DFT results

RuGaBa2O6 (space group No. 225) by DFT (r2SCAN) => mean atomic volume 12.7 A^3/atom
YCaSe2 (space group No. 166) by r2SCAN+rVV10 => elastic modulus c11 125 GPa, elastic modulus c12 33.3 GPa, elastic modulus c13 48.9 GPa, elastic modulus c33 109 GPa, elastic modulus c44 60.2 GPa, elastic modulus c14 22.3 GPa
SeI2 (space group Fd-3m) by r2SCAN+rVV10 => ΔHf 0.16 eV/atom
orthorhombic LaS2 by DFT (r2SCAN) => elastic modulus c11 131 GPa, elastic modulus c12 41.4 GPa, elastic modulus c13 37.5 GPa, elastic modulus c22 145 GPa, elastic modulus c23 47.1 GPa, elastic modulus c33 116 GPa
La4GeBiS2 (space group No. 10) by r2SCAN+rVV10 => ε2^inter(3 eV) 8.0, ε2^inter(5 eV) 7.5
Li2SiO3 (space group No. 36) by DFT (r2SCAN) => me* along c 0.52 m_0, me* along b 0.56 m_0, electron effective mass along a 0.63 m_0
SnPd8P2 (space group No. 12) by DFT (r2SCAN) => shear modulus 38.3 GPa, Young's modulus (Y) 107 GPa, ν 0.39, crystal density 10.2 g/cm³, bulk modulus (K) 166 GPa, elastic anisotropy index Aᵁ 1.2
RhY2SrO6 (space group No. 14) by DFT (r2SCAN) => hole effective mass mh* at 11° from the (100) normal 5.7 m_0, b-axis hole effective mass 10 m_0, hole mass 11° off the c-axis 11 m_0